First-principles data

GdInBr6 (gadolinium indium bromide) (space group No. 5) by r2SCAN+rVV10 => hole mass within layers 4.1 m_e, hole density of states mass 2.4 m_e, effective density of valence states at 300 K 9.2e+19 per cm³, distance to the next valence band of its spin 0.09 eV, distance to the valence top of the other spin 0.05 eV
PbIn2UCl8 (lead indium uranium chloride) (space group No. 10) by r2SCAN+rVV10 => hole mass within layers 3.3 m_e, hole density of states mass 2.1 m_e, effective density of valence states at 300 K 7.4e+19 per cm³, distance to the next valence band of its spin 0.10 eV, distance to the valence top of the other spin 0.29 eV
GeVI4 (space group C2/m) by r2SCAN+U+rVV10 => hole mass within layers 1.7 m_e, hole density of states mass 1.7 m_e, effective density of valence states at 300 K 5.4e+19 per cm³, distance to the next valence band of its spin 0.50 eV, distance to the valence top of the other spin 0.39 eV
FeRe2O8 (iron rhenium oxide) (space group No. 12) by r2SCAN+U+rVV10 => hole mass within layers 3.2 m_e, hole density of states mass 11 m_e, effective density of valence states at 300 K 9.4e+20 per cm³, distance to the next valence band of its spin 2.41 eV, distance to the valence top of the other spin 1.65 eV